- Ca2Mg6SnP6 in R-3: DFT-r2SCAN volume 21.7 Å³ per atom
- CuAuInAlTe4 in I-4: DFT-r2SCAN calculated least direct gap 0.31 eV
- BiMoN3 in R3c, rhombohedral: DFT-r2SCAN calculated band gap 0.88 eV
- Ga2GeO5 in Pnnm, orthorhombic: DFT-r2SCAN bulk modulus 132 GPa
- β-PbO in Pbcm, (100) surface: DFT-r2SCAN surface energy 0.06 J/m²
- As2Te2Se in P2_1/c, monoclinic: r²SCAN+D4 volume 29.6 Å³ per atom
- Ti2TaB4 in Imm2, orthorhombic, (107)-oriented surface: DFT-r2SCAN surface energy 3.40 J/m²
- Pt2SnO6 in P2_1/c, monoclinic: DFT-HSE06 magnetic moment 0.00 μB per atom
- RbBa3O2 in Pmmn, orthorhombic: DFT-r2SCAN width of the clear window above the lowest plasmon 1.26 eV, width of the hyperbolic range of photon energy 0.00 eV, chroma C* 54, lightness L* 60, redness a* 2, yellowness b* 54
- InSbS3 in Pnma, orthorhombic: HSE06+D3 frequency of the strongest Raman line in HSE06 301 cm⁻¹, scattering efficiency of the strongest Raman line above 50 cm⁻¹ in HSE06 5502.7 10⁻⁹ per cm and steradian, scattering efficiency of all the Raman lines above 50 cm⁻¹, longitudinal ones aside, in HSE06 24467.9 10⁻⁹ per cm and steradian, share of the strongest Raman line in the spectrum's area, in HSE06 22 %, highest vibration at Γ, without the longitudinal shift, in HSE06 341 cm⁻¹
- CoBeB3 in Pmn2_1, orthorhombic: DFT-PBEsol formation energy -0.09 eV per atom
- Zr2Nb2In in P4/nmm, tetragonal: DFT-r2SCAN volume 20.8 Å³ per atom
- CaC7 in Cmmm, orthorhombic, spin-orbit: if heavy: linear response in r²SCAN electron-phonon coupling λ 1.04
- MgGeTeO6 in P312, trigonal: DFT-r2SCAN calculated band gap 3.51 eV
- CuIn2PS2 in I-4m2, tetragonal: DFT-HSE06 calculated band gap 0.98 eV
- NaBaBr3 in Pnma, orthorhombic: DFT-r2SCAN volume 32.4 Å³ per atom